[rev-vdW-DF2] AlCl₃/Al-terminated Al₃Ti(110) with an Ti precoverage of 17.9 nm⁻², A = 1.4 nm² (remark: the surface itself rearranges; the program warned about an electronic state; an adsorbed state may be short-lived; it may split as it lands): minimum adsorbate–surface Al–Ti distance = 2.68 Å, minimum adsorbate–surface Cl–Ti distance = 2.66 Å, longest intra-adsorbate Al-Cl bond length = 2.33 Å
[DFT (r2SCAN)] wurtzite-structure GaN containing 8.33 at.% zinc and 8.33 at.% hafnium relative to total cations, (0001) film, +2% biaxial strain, one Ga₄₀Zn₄Hf₄N₄₈ SQS (remark: not checked against measurements): a = 3.292 Å, unit-cell edge c = 5.138 Å
[DFT (r2SCAN)] interstitial oxygen near the interface between amorphous HfO₂ and the underlying amorphous Al₂O₃, interface 1, depth 5.5 Å into a-Al₂O₃, CN(Al) = 1 and CN(O) = 1 for charge +1, CN(Al) = 3 for charge -2 (remark: one site in one model; shallow levels aren't counted): thermodynamically stable charge state with EF at the valence band maximum of amorphous HfO₂ = 0.00 e, stable charge q with the Fermi energy at the amorphous HfO₂ conduction-band edge = -2 e
[DFT (PBEsol)] hcp Ru (11-21)[1-100] symmetrical tilt grain boundary containing Mg, 1.19 solute atoms/nm² (remark: the same calculation in r2SCAN missed its lab check): E_seg at the most stable site (reference: most stable site in bulk Ru, negative = bound) = -0.63 eV
[LAK on r²SCAN geometries] amorphous In-Ga-Zn oxide (In:Ga:Zn = 5:1:6), O atom (bonded to 1 In, 1 Ga and 1 Zn; 2.95 Å from the defect) at an O vacancy holding two H (charge +2; as one H on metal and a hydroxyl; the missing O was bonded to 4 Zn; nearest metals Zn at 1.9 Å, Zn at 1.9 Å, Zn at 2.0 Å, Zn at 2.0 Å and Ga at 3.6 Å) (remark: such values missed their lab check; a learned potential made the glass): ¹⁷O quadrupole coupling C_Q (eQV_zz/h) = 4.52 MHz
[LAK on r²SCAN geometries] amorphous phase of In-Ga-Zn-O with 4:2:3 cation stoichiometry, In atom (neighbours O at 2.06, 2.11, 2.16, 2.18 and 2.26 Å; nearest metal In at 3.15 Å; 5.34 Å from the defect) at an O vacancy holding one H (charge 0; as H on metal; the missing O was bonded to 2 In and 1 Zn; nearest metals Zn at 1.8 Å, In at 1.8 Å, In at 3.3 Å, Ga at 3.5 Å and In at 3.5 Å) (remark: a learned potential made the glass; it may ionize in a larger cell; this form is never the stable one in HSE06): spin-up minus spin-down s-electron count in the atomic PAW sphere = 0.002 electrons, atomic p spin population (PAW sphere) = 0.000 electrons, atomic d spin population ρd within the PAW radius = 0.000 electrons
[DFT (r2SCAN)] amorphous phase of In-Ga-Zn-O with 1:1:4 cation stoichiometry, O atom (bonded to 3 In and 1 Zn; 3.25 Å from the defect) at an O vacancy with one H 3.0 Å away (charge -1; as H on metal; the missing O was bonded to 1 In and 2 Zn; the metals nearest to the vacant site are In at 1.5 Å, Zn at 1.7 Å, Zn at 2.6 Å, Ga at 3.1 Å and Zn at 3.1 Å) (remark: not checked against measurements; a learned potential made the glass; metals trap two of the electrons, and in HSE06 such forms are almost never as stable as charge +1; without the cell's charged background, about 0.2 eV higher per unit of positive charge; with the core hole its sign may differ): ΔEB(O 1s, initial state) with respect to the pristine-film O average = -0.27 eV, defect-induced initial-state shift in the O 1s binding energy of the same atom = -0.33 eV
[r²SCAN+rVV10] clean Ge(100)-p(2×2) surface with asymmetric dimers, C atom (bonded to H, 2 C and Mg; C-C 1.42 Å, C-Mg 2.33 Å; one of 5 alike) of intact adsorbed MgCp2, θ = 0.78 nm⁻² (remark: partly dissociated, with a bond stretched by over 18%): bond distance R(C–H) = 1.08 Å, vertical distance above the highest heavy atom of the adsorbate-free surface = 3.5 Å
[r²SCAN-D4/SMD//B3LYP-D4] aqueous Cd-Se scission with H₃PO₄ as the etching species (Cd(OH)(H₂O)₂-SeH cluster for CdSe), 3 extra explicit H2O, [etchant] = 1 M, direct route, no adduct (remark: this method missed its lab check; the change with temperature is unreliable; the metal has fewer neighbors than in many solids, so may react far more easily than its film; the metal may hold too few waters; ωB97M-V's barriers on metals are below measured ones): log10(k_Eyring/s⁻¹) per bond at 80 °C with 1 mol/L etchant = 5.8, log10(k_Eyring/s⁻¹) per bond at 160 °C with 1 mol/L etchant = 7.4
[B2GP-PLYP-D3(BJ)//ωB97X-D3(BJ)] gas-phase dissociation IrCp(CO)(thf) → IrCp(thf) + CO, thf: tetrahydrofuran (remark: not checked against measurements; a ground state's spin is unsure): energy required to break the bond at T = 0 K = 3.17 eV
[B3LYP-D4/C-PCM] the first transition state in the aqueous cleavage of the Sn-O bond of Sn(OH)3-OSn(OH)3 (a cluster model of SnO2) by HF2⁻, 4 further explicit waters, etchant at 1 mol/L, a path on which the metal first binds the new group; at this point: Sn-F forms and H transfer: Sn–O(leaving group) distance = 2.161 Å, imaginary frequency magnitude = 44 1/cm, forming Sn–F bond distance = 3.244 Å, attack angle relative to the bond to the leaving group = 91 degrees
[TASK] (V_O + H) near the interface of β-Ga₂O₃(-201) with overlying amorphous Al₂O₃, z = 3.1 Å into amorphous Al₂O₃, with z = 0 at interface 1 (remark: one site in one model; one charge is only metastable; the passivant doesn't stay bonded at the defect; the same calculation in HSE06 missed its lab check): (+2/+1) trap energy level above the β-Ga₂O₃ valence band (ET − EV) = -0.14 eV
[harmonic transition-state theory on RPBE//rev-vdW-DF2] the reaction SiHF3* → SiF3* + H* on Si-terminated HfSi(210) (axes b < c < a): base-10 logarithm of the forward reaction rate constant in s⁻¹ at 200 °C = 12.5, base-10 logarithm of the forward reaction rate constant in s⁻¹ at 300 °C = 12.6, base-10 logarithm of the forward reaction rate constant in s⁻¹ at 400 °C = 12.8, log10 of the reverse rate constant in s⁻¹ at 300 °C, per site at unit coverages = 12.3, common logarithm of the reaction probability per molecule striking the surface from the gas at 300 °C = -1.7
[DFT (r2SCAN)] amorphous In-Zn oxide (In:Zn = 2:1), O atom (bonded to 3 In; 3.99 Å from the defect) at an O vacancy holding one H (charge -1; as H on metal; the missing O was bonded to 3 In; nearest metals In at 1.8 Å, In at 2.0 Å, In at 3.0 Å, In at 3.5 Å and Zn at 3.5 Å) (remark: not checked against measurements; a learned potential made the glass; it may ionize in a larger cell; metals trap two of the electrons, and in HSE06 such forms are almost never as stable as charge +1; includes a lasting rearrangement of the glass; without the cell's charged background, about 0.2 eV higher per unit of positive charge; with the core hole its sign may differ): ΔEB(O 1s, initial state) with respect to the pristine-film O average = -0.23 eV, defect-induced initial-state shift in the O 1s binding energy of the same atom = -0.05 eV
[LAK on r²SCAN geometries] a-Ga-Zn-O (cation ratio Ga:Zn = 1:5), O atom (bonded to 4 Zn; 3.57 Å from the defect) at interstitial H (charge +1; as a hydroxyl; nearest metals Zn at 2.4 Å, Zn at 2.5 Å, Zn at 2.6 Å, Zn at 2.6 Å and Ga at 2.8 Å) (remark: such values missed their lab check; a learned potential made the glass): ¹⁷O quadrupole coupling C_Q (eQV_zz/h) = -2.23 MHz
[HSE06 on r²SCAN geometries] Ga₂O₃ in the amorphous state, O atom (bonded to 3 Ga; 3.26 Å from the defect) at an O vacancy (charge 0; the missing O was bonded to 3 Ga; nearest metals Ga at 1.4 Å, Ga at 1.7 Å, Ga at 2.3 Å, Ga at 3.0 Å and Ga at 3.6 Å) (remark: such values missed their lab check; a learned potential made the glass): ¹⁷O quadrupole coupling C_Q (eQV_zz/h) = 6.36 MHz
[rev-vdW-DF2//r²SCAN+rVV10] SiH3(NMe2) adsorbed on Si(100)-(2×1), with one Br on each dimer atom, associative (non-dissociative) adsorption at 0.85 nm⁻² (remark: not checked against measurements): adsorption energy (negative if bound) = -0.35 eV
[r²SCAN+rVV10] polar o-phase (Pca21) HfO₂ (101) film with 8 layers of metal ions and vacuum on both sides, polar c axis, coverage of 3 HCl per 36 Å² on each face (remark: not checked against measurements; it may have no barrier to the lower form; sensitive to the arrangement of H; only metastable): electron potential energy in vacuum outside the positive polar surface minus that outside the negative one = -0.60 eV
[hybrid DFT (HSE06)] Si dangling bond with three N back-bonds plus an added H atom near the interface between Si₃N₄ and GaN(1-100), z = 4.5 Å into amorphous Si₃N₄, with z = 0 at interface 1 (remark: one site in one model; a lower structure may be missing; not checked against measurements): Eb (>0 bound) vs. interstitial H at 4.6 Å in a-Si₃N₄, EF = E_VBM(GaN) = -3.03 eV, H binding energy (positive if bound) relative to interstitial H 4.6 Å into amorphous Si₃N₄, Fermi level at mid-gap of GaN = -1.65 eV, Eb (>0 bound) vs. interstitial H at 4.6 Å in a-Si₃N₄, EF = E_CBM(GaN) = 1.56 eV
[hybrid DFT (HSE06)] cubic In₂O₃, Ga_In–Ga_In complex, charge +1, spin 1/2, on the In site with 6 O at a mean 2.18 Å and the In site with 6 O at a mean 2.19 Å, about C1 symmetry, nucleus: In with 6 O at 2.12 to 2.31 Å, 2.31 Å from the atom with the most spin (remark: the isotropic part lacks core polarization): indium-115 isotropic HFC constant = -47.5 MHz, anisotropic ¹¹⁵In hyperfine interaction constant b (A∥ = a + 2b) = -2.21 MHz
[r²SCAN+rVV10//rev-vdW-DF2] reaction Ir(acac)(CO)₂* → Ir(CH₃C(O)CC(CH₃)O)(CO)₂* + H* on Ir(211) precovered with 7.7 O per nm², 1.82 nm² cell, acac: acetylacetonate (remark: the same calculation in rev-vdW-DF2 missed its lab check on clean surfaces' barriers): saddle-point energy with respect to the gaseous reactant = -0.91 eV, change in transition-state energy from the clean surface, with both energies relative to the gas = 3.08 eV
[ωB97X-D3(BJ)] product-side complex on the gas-phase ligand-exchange pathway from SiH(OCH₃)₃ + AlH₃ to SiH₂(OCH₃)₂ + AlH₂(CH₃O), singlet spin state: S − S(separated reactants) at 298 K and 1 bar = -167.5 J/(mol K), O–Al distance for the extra bond between the two reactants = 1.86 Å, Mayer bond order of the additional O–Al bond between the two reactants = 0.59, total Hirshfeld charge of the reactant 1 fragment = 0.03 e
[r²SCAN on r²SCAN+rVV10 geometries] amorphous HfSiO4, reaction Si-O + HBr → Si-Br + H-O of one molecule with one Si-O bond, lowest found in a search over such bonds (remark: the same calculation in r2SCAN+rVV10 missed its lab check on reaction energies; a learned potential made the glass; the search is unsure in glasses with a metal; the attacked bond doesn't fully break): reaction energy relative to the gas-phase molecule and the pristine glass (negative = exothermic) = -0.08 eV
[r²SCAN+rVV10] FeCl₂(10-14), top Fe atom (originally bonded to 5 Cl) carrying 1 hfac (the surface has 1 Cl fewer), cell area 1.50 nm²: Bader atomic charge of Fe = 1.44 e, total Bader charge on the ligands = -0.83 e, distance the Fe atom is displaced outwards = 0.44 Å, minimum Fe-surface bond length = 2.46 Å, number of bonds still linking the Fe atom to the surface = 4